PBEsol predicts that S8Ti3Zr (P1) has a ΔE_f of -1.33 eV per atom. HSE06 predicts that CaYPt4Zn2 (P-6m2) has a theoretical bandgap energy of 0.00 eV. PBEsol predicts that CuMgNiZn (F-43m) has a lowest zone-center optical phonon frequency (negative if imaginary) of 137.7 1/cm. HSE06 predicts that PbSiSnSr2 (Pm) (+1.2% (010) biaxial strain) has an electronic DOS in a window of about ±0.2 eV centered on the Fermi energy of 0.320 states/eV per atom, a strain-induced change in total energy of 2.718 meV per atom and a direction-averaged in-plane stress σ_ip (positive for tension) of 1.099 GPa. r2SCAN gives CaO6Ru2 (P-31m) a lowest zone-center optical phonon frequency (negative if imaginary) of 148.3 1/cm. PBEsol gives Ca3WO6 (P21/c) (+1.2% biaxial strain in the (100) plane) a lowest zone-center optical phonon frequency (negative if imaginary) of 72.98 1/cm. HSE06 gives zinc-blende CdS (F-43m) (+2.4% uniaxial strain along [111]) a theoretical smallest direct gap of 1.723 eV. Experimentally, unstrained CdS (cubic, F-43m) has a band gap of 2.41 eV. r2SCAN predicts that As4B2InSc (I-42m) has a density ρ of 5.123 g/cc, a mean NN distance of 2.248 angstrom, an a-axis lattice constant of 4.999 angstrom, a c lattice constant of 12.48 angstrom and an avg. NN distance at the As site (2 neighbors) of 2.118 angstrom. PBEsol predicts that Ag2Se2Sr (P-3m1) has an electron effective mass of 0.07 m_0. r2SCAN+rVV10 predicts that Br2PtSe6 (P-1) has a theoretical bandgap energy of 1.17 eV. MS2 predicts that Ca4O8SiTi (Cmmm) (remark: doubtful) has a hole effective mass (harmonic mean over directions) of 1.380 m_0. r2SCAN predicts that C2CaNi (Amm2) has an a-axis lattice constant of 3.674 angstrom, a b lattice parameter of 4.517 angstrom, a c lattice constant of 6.001 angstrom, a density ρ of 4.096 g/cc and a mean NN distance of 1.826 angstrom.